{"formula": "InGa3Sb3As", "sg": "P3m1", "xc": "revPBE", "DOS within ~0.2 eV of E_F [states/eV per atom]": 0.059}
{"formula": "intermetallic Ti₂CoCu", "sg": "P4/mmm", "case": "-2% uniaxial deformation along [100]", "xc": "r2SCAN", "DOS within ~0.2 eV of E_F [states/eV per atom]": 1.071, "average v_F [10⁵ m/s]": 2.753, "E(ε) − E(0) [meV/atom]": 2.717, "tension-positive uniaxial stress [GPa]": -2.945}
{"formula": "BaAlGe", "sg": "P-6m2", "case": "+1.5% biaxial strain in the (0001) plane", "xc": "r2SCAN", "DOS within ~0.2 eV of E_F [states/eV per atom]": 0.485, "average v_F [10⁵ m/s]": 4.913, "E(ε) − E(0) [meV/atom]": 4.507, "direction-averaged in-plane stress σ_ip (positive for tension) [GPa]": 1.751}
{"formula": "NiLiOS", "sg": "R3m", "case": "pressurized to 8 GPa", "xc": "PBE", "DOS within ~0.2 eV of E_F [states/eV per atom]": 0.563, "average v_F [10⁵ m/s]": 2.804}